Simulation summary

We ran GGA-PBEsol on Sr2Ba2IrRhO8 (space group Amm2) (remark: doubtful: the cell and its end members may not have kept one structure) and found that its mixing energy relative to SrBaRhO4 and SrBaIrO4 in the I4mm structure is -6.528 meV atom⁻¹.